Simulation summary

1. surface reaction Mo(NH3)Br2(ads) → Mo(NH3)Br(ads) + Br(ads) on the Mo/N-terminated (001) plane of β-Mo2N: rev-vdW-DF2 (remark: this method puts whole depositions too far uphill) ΔE_rxn (species adsorbed separately) 0.09 eV
2. RuH(PF3)(ads) → Ru(PF3)(ads) + H(ads) on the Ru(0001) surface: rev-vdW-DF2 (remark: this method puts whole depositions too far uphill; a bond is so stretched that an adsorbate may be little more than its pieces; a ligand is bound by another atom than usual) ΔE_rxn (species adsorbed separately) -0.18 eV
3. reaction 2 NH2* → NH3* + NH* on N/Ti-terminated TiN(100): rev-vdW-DF2 (remark: not checked against measurements) ΔE_rxn (species adsorbed separately) 0.42 eV
4. reaction MoO2I2* + B* → MoO2I* + BI* on the Mo(321) surface: RPBE//rev-vdW-DF2 (remark: this method puts whole depositions too far uphill) ΔE_rxn (species adsorbed separately) 1.19 eV
5. m-ZrO2(-111) hydroxylated with 4.5 bridging OH nm⁻², reaction O-H* + Mo(PhEt)2 → O-Mo(PhEt)(PhEt·H)* (Mo(PhEt)2 = bis(ethylbenzene)molybdenum), 1.33 nm² cell: rev-vdW-DF2//r2SCAN+rVV10 (remark: not checked against measurements) reaction energy before product desorption, relative to the separated reactants -0.31 eV
6. hydroxylated hexagonal La2O3(0001), with 10.0 OH per nm², reaction OH* + aniline → NHPh* + H2O, 1.20 nm² cell: optB88-vdW//r2SCAN+rVV10 (remark: not checked against measurements; the slab has a lower form; the surface has many forms, and lower ones may exist) reaction energy before product desorption, relative to the separated reactants -0.71 eV, overall reaction energy, separated reactants to separated products 0.60 eV, energy required to desorb the gaseous product 1.32 eV
7. amorphous Si3N4, surface groups: 4.3 NH2/nm² + 4.3 NH/nm², reaction N-H* + Si(nPr)(OMe)3 → N-Si(nPr)(OMe)2* + MeOH (Si(nPr)(OMe)3 = trimethoxy(propyl)silane), 1.16 nm² cell: rev-vdW-DF2//r2SCAN+rVV10 (remark: not checked against measurements; its edge-sharing tetrahedra may be unusually reactive; one patch of a glass that a learned potential made; the slab has a lower form) reaction energy before product desorption, relative to the separated reactants -0.56 eV, overall reaction energy, separated reactants to separated products -0.08 eV, energy required to desorb the gaseous product 0.48 eV
8. dissociation of adsorbed SiH3Br into SiH2Br* and H* on Si-terminated t-MoSi2(112) (tetragonal): optB88-vdW//rev-vdW-DF2 (remark: not checked against measurements) ΔE_rxn (species adsorbed separately) -1.09 eV
9. clean (111) surface of copper, reaction C5HF6O2* + H2 → Hhfac + H* at a full inhibitor layer of hexafluoroacetylacetone (enol) (bound by Hhfac → C5HO2F6* + ½ H2; 2.7 per nm²), 1.48 nm² cell: r2SCAN+rVV10 (remark: this method missed its lab check on layers' densities and losses) reaction energy before product desorption, relative to the separated reactants -0.22 eV, overall reaction energy, separated reactants to separated products 0.77 eV, reaction energy from the separated reactants to the separated products, with the surface annealed 0.66 eV, energy required to desorb the gaseous product 0.99 eV
10. Cl-covered Si(001)-2×1, reaction Ge2H6(g) + Cl* → GeH3* + GeH3Cl(g) (exchange with a surface group; the two bonds swap partners) at a surface Si atom, 2.36 nm² cell: ωB97M-V//r2SCAN+rVV10 (remark: not checked against measurements; other bonds change too; the product isn't quite the equation's) reaction energy ΔE, separated reactants → separated products 1.43 eV, E_rxn with the gaseous product still adsorbed, relative to the separated reactants 1.39 eV
11. the reaction Ni(cyclo[CCHCHCHCH])(CH2CHCH2)* → Ni(CH2CHCH2)* + cyclo[CCHCHCHCH]* on Ni/Si-terminated NiSi(111): RPBE//rev-vdW-DF2 (remark: this method puts whole depositions too far uphill) ΔE_rxn (species adsorbed separately) -0.53 eV
12. the reaction Al(C2H5)Br* → Al(C2H5)* + Br* on Al-terminated γ-TiAl(110): optB88-vdW//rev-vdW-DF2 (remark: this method puts whole depositions too far uphill) ΔE_rxn (species adsorbed separately) 0.10 eV
13. fragmentation Ta(HI)NI(a) → TaNI(a) + HI(a) on (10-11)-oriented ε-TaN with nitrogen termination: optB88-vdW//rev-vdW-DF2 (remark: this method puts whole depositions too far uphill) ΔE_rxn (species adsorbed separately) -0.19 eV
14. AlH2(ads) → AlH(ads) + H(ads) on the W(110) surface: optB88-vdW//rev-vdW-DF2 (remark: this method puts whole depositions too far uphill) ΔE_rxn (species adsorbed separately) -0.10 eV
15. SiBrCl3* dissociation into SiBrCl2* and Cl* on the Si-terminated C49-TiSi2(021) surface (a < c < b): rev-vdW-DF2 (remark: not checked against measurements) ΔE_rxn (species adsorbed separately) -1.23 eV
16. the reaction CNH2* → NH2* + C* on Si-terminated CoSi2(111): r2SCAN+rVV10//rev-vdW-DF2 (remark: not checked against measurements; the surface itself rearranges) ΔE_rxn (species adsorbed separately) 0.24 eV
17. elementary step Co(PF3)* + * → Co* + PF3* on Co(0001): optB88-vdW//rev-vdW-DF2 (remark: this method puts whole depositions too far uphill; a bond is so stretched that an adsorbate may be little more than its pieces; a ligand is bound by another atom than usual) ΔE_rxn (species adsorbed separately) -0.09 eV
18. Ge(100) (2×1) reconstructed surface with every dimer atom capped by one H, reaction Ge2H6 → GeH3* + GeH3*, 1.28 nm² cell: rev-vdW-DF2//r2SCAN+rVV10 (remark: not checked against measurements) reaction energy before product desorption, relative to the separated reactants -0.23 eV
19. methylated amorphous SiO2 with 2.8 Si-CH3/nm² and 1.4 OH/nm² (model of SiOCH), reaction Hacac → acac* + H* (by O-H scission, opening one of the surface's Si-O bonds; Hacac = acetylacetone (enol)), 1.45 nm² cell: optB88-vdW//r2SCAN+rVV10 (remark: not checked against measurements; one patch of a glass that a learned potential made; the slab may have a lower form) reaction energy before product desorption, relative to the separated reactants -1.01 eV
20. reaction Rh(MeCp)(chd)* + O* → Rh(chd)* + cyclo[C(CH3)(O)CHCHCHCH]* on Rh(211), chd: 1,3-cyclohexadiene: RPBE//rev-vdW-DF2 (remark: this method puts whole depositions too far uphill) ΔE_rxn (species adsorbed separately) -1.22 eV
21. the reaction Pt(CH3)2* → Pt(CH2)(CH3)* + H* on Pt(111): optB88-vdW//rev-vdW-DF2 (remark: this method puts whole depositions too far uphill) ΔE_rxn (species adsorbed separately) -0.20 eV
22. reaction IrF6* + Si* → IrF5* + SiF* on the Ir(111) surface: r2SCAN+rVV10//rev-vdW-DF2 (remark: this method puts whole depositions too far uphill) ΔE_rxn (species adsorbed separately) -2.92 eV
23. reaction Cu(cyclo[CCHCHCHCH])* → Cu* + cyclo[CCHCHCHCH]* on Al-terminated θ-CuAl2(001): r2SCAN+rVV10//rev-vdW-DF2 (remark: this method puts whole depositions too far uphill; the surface itself rearranges) ΔE_rxn (species adsorbed separately) -0.08 eV
24. amorphous HfO2 with 6.7 OH/nm², reaction PH3 → PH2* + H* (with the H going to the surface's O), 1.19 nm² cell: HSE06-D3(BJ)//r2SCAN+rVV10 (remark: not checked against measurements; one patch of a glass that a learned potential made; other bonds change too) ΔE_rxn (separated reactants → adsorbed products, surface annealed) -0.20 eV